DFT results

* alpha-gallium mononitride, Al_Ga–Mn_Ga, charge 0, spin 2, about Cs symmetry, nucleus: Mn with 4 N at 1.95 to 2.02 Å, part of the defect and with the most spin: PBEsol on HSE06 geometries (remark: transition-metal guests' couplings missed their lab check; the orbital term is left out, and may be large) isotropic hyperfine constant a of ⁵⁵Mn -84.5 MHz, uniaxial hyperfine parameter b of manganese-55 (defined by A∥ = a + 2b) 18.0 MHz
* wurtzite aluminium nitride (P63mc), Mn_Al center, charge +2, spin 1, about C3v symmetry, nucleus: Mn with 4 N at 1.80 to 1.81 Å, part of the defect and with the most spin: HSE06 (remark: transition-metal guests' couplings missed their lab check; the orbital term is left out, and may be large) isotropic hyperfine constant a of ⁵⁵Mn -73.5 MHz, uniaxial hyperfine parameter b of manganese-55 (defined by A∥ = a + 2b) 9.33 MHz
* diamond (carbon), Mn on a lattice site, charge +1, spin 1, about C3v symmetry, nucleus: Mn with 12 C at 1.77 to 2.56 Å, part of the defect and with the most spin: r2SCAN on HSE06 geometries (remark: transition-metal guests' couplings missed their lab check; the orbital term is left out, and may be large) isotropic hyperfine constant a of ⁵⁵Mn 20.5 MHz, uniaxial hyperfine parameter b of manganese-55 (defined by A∥ = a + 2b) 1.07 MHz